Calculated properties

transition-state theory on r2SCAN+rVV10 predicts that the reaction CoCp(CO)2 → Co(C5H5)(CO)* + CO (CoCp(CO)2 = dicarbonyl(cyclopentadienyl)cobalt) at a full inhibitor layer of acetic acid (bound by AcOH + OH* → C2H3O2* + H2O; 0.7 per nm²) on methylated amorphous SiO2 with 2.8 Si-CH3/nm² and 1.4 OH/nm² (model of SiOCH) (1.45 nm² cell, gas at 10 Pa) (remark: not checked against measurements; one patch of a glass that a learned potential made; the slab may have a lower form; with estimated vibrations) has a log10 of the net rate per site in s⁻¹, ignoring competing reactions (150 °C) of -18.3, a log10 of the net rate per site in s⁻¹, ignoring competing reactions (250 °C) of -14.9 and a log10 of the net rate per site in s⁻¹, ignoring competing reactions (350 °C) of -12.6.
transition-state theory on optB88-vdW//r2SCAN+rVV10 predicts that the reaction Mo(PhEt)2 → Mo(PhEt)* + PhEt (Mo(PhEt)2 = bis(ethylbenzene)molybdenum) on bare amorphous HfO2 (1.19 nm² cell, gas at 10 Pa) (remark: r2SCAN+rVV10 missed its lab check on sticking probabilities; a higher saddle may lie on the way; a lower path may exist; an unconfirmed saddle; an upper limit; one patch of a glass that a learned potential made) has a log10 of the reaction probability per collision (250 °C) of -7.8.
r2SCAN+rVV10 predicts that the reaction N-H* + HfCp(NMe2)3 → N-Hf(NMe2)3* + CpH (HfCp(NMe2)3 = (cyclopentadienyl)tris(dimethylamido)hafnium) on a-Si3N4 with 4.3 NH2/nm² and 4.3 NH/nm² (1.16 nm² cell) (remark: this method missed its lab check on barriers; crowded by its periodic images; its edge-sharing tetrahedra may be unusually reactive; one patch of a glass that a learned potential made; the slab has a lower form) has a transition-state energy (relative to the separated reactants) of 0.26 eV.
r2SCAN+rVV10 gives the reaction O-H* + HfCl4 → O-HfCl3* + HCl at a full inhibitor layer of pyridine (bound by pyridine → C5H4N* + H*; 2.0 per nm²) on amorphous MoO3 with 4.1 × 10¹⁴ OH/cm² (model of Mo native oxide) (1.46 nm² cell) (remark: not checked against measurements; a structure isn't fully relaxed; one patch of a glass that a learned potential made) a reaction energy (from the separated reactants to the adsorbed products) of -1.39 eV.
transition-state theory on rev-vdW-DF2//r2SCAN+rVV10 gives the reaction [C5H14NSi]* + TiBr4 → Br* + [C5H14NSi]TiBr3* at a full inhibitor layer of (dimethylamino)trimethylsilane (bound by SiMe3(NMe2) → SiC5H14N* + ½ H2; 1.9 per nm²) on bare Ru(0001) (1.57 nm² cell, gas at 10 Pa) (remark: not checked against measurements; from a constrained structure, not a true saddle; the adsorbed precursor is ionized, so this holds only at about one per cell; the rate leaves out the wait in a deeper state, so may be far too fast; the top may be a constrained point on the way into the layer; with estimated vibrations) a log10 of the rate constant of the reaction from the adsorbed state in s⁻¹ (400 °C) of 11.2.
transition-state theory on optB88-vdW//r2SCAN+rVV10 gives the reaction O-H* + Hf(NEtMe)4 → O-Hf(NEtMe)3* + HNEtMe (Hf(NEtMe)4 = tetrakis(ethylmethylamido)hafnium) on (0001) face of 4H-SiC with a single OH on every outermost silicon (1.80 nm² cell, gas at 10 Pa) (remark: r2SCAN+rVV10 missed its lab check on sticking probabilities; on the hexagonally stacked one of this polytype's two terraces) a log10 of the net rate per site in s⁻¹, ignoring competing reactions (150 °C) of 4.1, a log10 of the net rate per site in s⁻¹, ignoring competing reactions (250 °C) of 4.0, a log10 of the net rate per site in s⁻¹, ignoring competing reactions (350 °C) of 3.5 and a log10 of the net rate per site in s⁻¹, ignoring competing reactions (450 °C) of 2.7.
transition-state theory on optB88-vdW//r2SCAN+rVV10 gives the reaction Mo(CO)6 → Mo(CO)5* + CO* at a full inhibitor layer of octylphosphonic acid (bound by OctPO3H2 → PC8H18O3* + ½ H2; 5.0 per nm²) on TiN(100) (clean surface) (1.78 nm² cell, gas at 10 Pa) (remark: not checked against measurements; a surface atom is drawn up, over an unknown barrier; from a constrained structure, not a true saddle; the final products' energy is unknown; with estimated vibrations) a log10 of the net rate per site in s⁻¹, ignoring competing reactions (150 °C) of -65.4, a log10 of the net rate per site in s⁻¹, ignoring competing reactions (250 °C) of -53.3 and a log10 of the net rate per site in s⁻¹, ignoring competing reactions (350 °C) of -45.0.
transition-state theory on optB88-vdW//r2SCAN+rVV10 gives the reaction CoCp(CO)2 → Co(C5H5)(CO)* + CO* (CoCp(CO)2 = dicarbonyl(cyclopentadienyl)cobalt) at a full inhibitor layer of acetylacetone (enol) (bound by Hacac → C5H7O2* + ½ H2; 2.7 per nm²) on bare Cu(111) (1.48 nm² cell, gas at 10 Pa) (remark: not checked against measurements; a higher saddle may lie on the way; the inhibitors move aside, over an unknown barrier; with estimated vibrations) a Arrhenius activation energy of the reaction from the adsorbed state (250 °C) of 0.39 eV, a log10 of the rate constant of the reaction from the adsorbed state in s⁻¹ (250 °C) of 9.4, a log10 of the reverse rate constant in s⁻¹ (250 °C) of 9.5 and a log10 of the forward rate per site in s⁻¹, ignoring the reverse reaction (250 °C) of 0.6.
ωB97M-V//r2SCAN+rVV10 predicts that the reaction C10H23Si* + H2 → C10H24Si + H* at a full inhibitor layer of (dimethylamino)dimethyl(octyl)silane (bound by SiMe2(nOct)(NMe2) + H* → SiC10H23* + C2H7N; 2.7 per nm²) on a-Al2O3 (7.2 OH/nm²) (1.11 nm² cell) (remark: r2SCAN+rVV10 missed its lab check on layers' densities and losses; one patch of a glass that a learned potential made; the slab has a lower form) has a reaction energy (from the separated reactants to the adsorbed products) of 0.98 eV, a reaction energy (from the separated reactants to the separated products) of 2.30 eV and a desorption energy of the gaseous product of 1.31 eV.
r2SCAN+rVV10 predicts that the reaction Hf(MeCp)2Me2 → C14H19Hf* + H* (by C-H scission; Hf(MeCp)2Me2 = dimethylbis(methylcyclopentadienyl)hafnium) at a full inhibitor layer of butanethiol (bound by BuSH → C4H9S* + ½ H2; 6.1 per nm²) on bare (110) face of tungsten (1.48 nm² cell) (remark: not checked against measurements; from a constrained structure, not a true saddle; the inhibitors move aside, over an unknown barrier) has a transition-state energy (relative to the separated reactants) of 6.47 eV, an activation barrier (from the adsorbed state) of 6.99 eV and a shift of the transition-state energy by the inhibitor (inhibited less uninhibited surface, each at its best site) of 9.06 eV.
rev-vdW-DF2//r2SCAN+rVV10 predicts that the reaction Si(NCO)4 → Si(NCO)3* + NCO* at a full inhibitor layer of butanethiol (bound by BuSH → C4H9S* + ½ H2; 5.9 per nm²) on bare (110) face of molybdenum (1.54 nm² cell) (remark: not checked against measurements; the inhibitors move aside, over an unknown barrier) has a reaction energy (from the separated reactants to the adsorbed products) of 0.10 eV.
transition-state theory on rev-vdW-DF2//r2SCAN+rVV10 predicts that the reaction Mo(CO)3(cht·H)* + H2 → MoH(CO)3(cht·H)* + H* (with that H on an atom that held the fragment) on amorphous WO3 with 4.1 OH per nm² (a model of tungsten's native oxide), carrying the product of O-H* + Mo(cht)(CO)3 → O-Mo(CO)3(cht·H)* (1.46 nm² cell, gas at 10 Pa) (remark: not checked against measurements; a lower path may exist; an unconfirmed saddle; one patch of a glass that a learned potential made; the precursor's own reaction is doubtful; with estimated vibrations) has a log10 of the rate constant of the reaction from the adsorbed state in s⁻¹ (250 °C) of -1.5.
HSE06-D3(BJ)//r2SCAN+rVV10 gives the reaction PH2(tBu) → PH2* + tBu* (PH2(tBu) = (tert-butyl)phosphine) on H-passivated Ge(100)-2×1 with each dimer atom bonded to one H (1.28 nm² cell) (remark: r2SCAN+rVV10 missed its lab check on barriers; a higher saddle may lie on the way; a lower path may exist) an activation barrier (from the adsorbed state) of 3.28 eV and a transition-state energy (relative to the separated reactants) of 2.80 eV.
transition-state theory on ωB97M-V//r2SCAN+rVV10 gives bis(ethylcyclopentadienyl)ruthenium adsorbed on GaN(0001), with OH on three in four of the top Ga atoms and H2O on the rest (1.05 nm² cell) (remark: not checked against measurements; the polar slab has an unscreened field; the slab has a lower form) a Arrhenius activation energy of molecular desorption (250 °C) of 0.76 eV, a log10 of the rate constant of molecular desorption in s⁻¹ (150 °C) of 8.5, a log10 of the rate constant of molecular desorption in s⁻¹ (250 °C) of 10.3, a log10 of the rate constant of molecular desorption in s⁻¹ (350 °C) of 11.4 and a log10 of the rate constant of molecular desorption in s⁻¹ (450 °C) of 12.3.
transition-state theory on rev-vdW-DF2//r2SCAN+rVV10 gives the reaction O-H* + Ru(PhEt)(Et-chd) → O-Ru(PhEt)(Et-chd·H)* (Ru(PhEt)(Et-chd) = (1-ethyl-1,4-cyclohexadiene)(ethylbenzene)ruthenium) on wurtzite CoO(0001) with 5.7 bridging OH per nm² (a model of cobalt's native oxide) (1.40 nm² cell, gas at 10 Pa) (remark: this method missed its lab check on sticking probabilities; a lower path may exist; crowded by its periodic images; this method nearly closes the oxide's gap; with estimated vibrations) a log10 of the rate constant of the reaction from the adsorbed state in s⁻¹ (250 °C) of 2.0.
transition-state theory on rev-vdW-DF2//r2SCAN+rVV10 predicts that the reaction Ru(EtCp)(NC4H4) → Ru(EtCp)* + NC4H4* (Ru(EtCp)(NC4H4) = (ethylcyclopentadienyl)(pyrrolyl)ruthenium) on bare Co(0001) (0.84 nm² cell, gas at 10 Pa) (remark: this method missed its lab check on sticking probabilities; crowded by its periodic images; from a constrained structure, not a true saddle; the adsorbed molecule has a nearly broken bond; with estimated vibrations) has a log10 of the rate constant of the reaction from the adsorbed state in s⁻¹ (250 °C) of 4.9.